Simulation summary

## Co₇Nb₂, (001) film, about 12 Å thick
HSE12s results
remark: doubtful
work function: 4.57 eV

## PbCuY(101̄0) surface (No. 186), 15.8 Å film
HSE06 results
work function: 4.36 eV

## Ag₂LaSrGe₂(112̄0) surface (No. 164), 4.5 Å film
r2SCAN+SOC results
work function: 3.19 eV

## YMg₂As₂, (11-20) film, about 11 Å thick (on the ordered crystal's own axes), with Cd for the outermost Mg
TASK results
work function: 3.82 eV

## Ni₃Co(100) surface (No. 44), 4.9 Å film
LDA results
work function: 4.33 eV

## zirconium monogermanide(110) surface (No. 62), 3.4 Å film
PBEsol results
work function: 3.77 eV

## Nb₂Ti₂CN₃(110) surface (No. 99), 10.8 Å film
r2SCAN results
work function: 3.13 eV

## Ti2Si (I4/mcm), (100) surface, 12.2 Å film
PBEsol results
work function: 3.08 eV

## AlFe₃Ge, (10-11) film, about 8 Å thick (on the ordered crystal's own axes), with Ga for the outermost Al
r2SCAN results
remark: doubtful
work function: 4.70 eV

## AuPtRh₂Mg₄(101̄0) surface (No. 166), 5.1 Å film
HSE06 results
work function: 3.89 eV

## Pt₂HfScSr(100) surface (No. 119), 6.8 Å film
r2SCAN results
work function: 3.48 eV

## ReMn₃O₆(010) surface (No. 14), 5.2 Å film
PBEsol results
remark: not the ground state
work function: 4.68 eV